Calculated properties

At the HSE06 level, a 2D sheet of cadmium bromide (CdBr2) (two layers, parallel, Br over a deeper Br) shows a calculated bandgap energy of 4.26 eV.